DFT results

ClH3Si in Cmc21, #36; optB86b-vdW; formation energy from the elements: -0.36 eV/atom
Ca-Au-In compound Ca2Au2In in P4/mbm, #127; r²SCAN; formation energy from the elements: -0.77 eV/atom
nickel zinc boride (Ni2ZnB) in C2/m, #12, non-spin-polarized; r²SCAN; formation energy from the elements: -0.29 eV/atom
potassium cadmium oxide (K6CdO4) in P63mc, #186; r²SCAN; formation energy from the elements: -1.26 eV/atom
ordered In0.5Al0.5Te in I4/mcm, #140; r²SCAN; formation energy from the elements: -0.47 eV/atom
SmFe4P12 in Im-3; r²SCAN; formation energy from the elements: -0.55 eV/atom
SbSBr in Pnma; r2SCAN+rVV10; formation energy from the elements: -0.52 eV/atom
FeKO5S in Cc, #9; r²SCAN; formation energy from the elements: -1.72 eV/atom